Simulation summary

compound, system, method, remark, result
amorphous Ga-Zn oxide (Ga:Zn = 2:1), "O atom (neighbours Ga at 1.79 Å (which has 4 O), Zn at 1.89 Å (4 O), Zn at 1.98 Å (4 O)), defect-free, quenched sample 7, 1 eV broadening, energy scale calibrated to ZnO's measured peak", r²SCAN with half a core hole, such values missed their lab check; a learned potential made the glass, "O K-edge onset energy (σ = 0.25 Mb) 532.37 eV; O K-edge XAS intensity-weighted average energy (IWAE, 528–548 eV) 539.10 eV; O K-edge NEXAFS peak position (1st of 2) 536.4 eV; absorption peak position E_peak at the O K edge (peak 2 of 2) 546.1 eV"
amorphous Ga-Zn oxide (Ga:Zn = 1:5), "O atom (neighbours Ga at 1.88 Å (which has 4 O), Zn at 1.91 Å (4 O), Zn at 2.04 Å (5 O), Zn at 2.12 Å (5 O)), defect-free, quenched sample 3, 1 eV broadening, energy scale calibrated to ZnO's measured peak", LAK with a full core hole on r²SCAN geometries, such values missed their lab check; a learned potential made the glass, "O K-edge onset energy (σ = 0.25 Mb) 532.18 eV; O K-edge XAS intensity-weighted average energy (IWAE, 528–548 eV) 538.61 eV; O K-edge absorption peak energy (single peak) 535.3 eV"
amorphous In-Ga oxide (In:Ga = 1:5), "O atom (neighbours Ga at 1.88 Å (which has 5 O), Ga at 2.01 Å (5 O), In at 2.23 Å (5 O), In at 2.65 Å (6 O)), defect-free, quenched sample 5, 1 eV broadening, energy scale calibrated to ZnO's measured peak", r²SCAN with a full core hole, such values missed their lab check; a learned potential made the glass, "O K-edge onset energy (σ = 0.25 Mb) 531.98 eV; O K-edge XAS intensity-weighted average energy (IWAE, 528–548 eV) 538.55 eV; O K-edge NEXAFS peak position (1st of 3) 534.1 eV; absorption peak position E_peak at the O K edge (peak 2 of 3) 538.9 eV; oxygen K-edge NEXAFS peak position (3rd peak out of 3) 541.2 eV"
amorphous indium gallium zinc oxide with an atomic ratio of In:Ga:Zn = 4:1:1, "O atom (neighbours Zn at 1.90 Å (which has 3 O), In at 2.11 Å (5 O), In at 2.14 Å (6 O), In at 2.46 Å (6 O); 2.28 Å from the defect) at an O vacancy (charge +2; the missing O was bonded to 2 In and 1 Zn; nearest metals In at 2.3 Å, Zn at 2.4 Å, In at 2.6 Å, Zn at 2.9 Å and In at 3.1 Å), 1 eV broadening, energies calibrated against the measured ZnO peak", LAK with a full core hole on r²SCAN geometries, such values missed their lab check; a learned potential made the glass, "O K-edge onset energy (σ = 0.25 Mb) 531.41 eV; O K-edge XAS intensity-weighted average energy (IWAE, 528–548 eV) 538.37 eV; O K-edge NEXAFS peak position (1st of 3) 533.4 eV; absorption peak position E_peak at the O K edge (peak 2 of 3) 538.0 eV; oxygen K-edge NEXAFS peak position (3rd peak out of 3) 544.4 eV"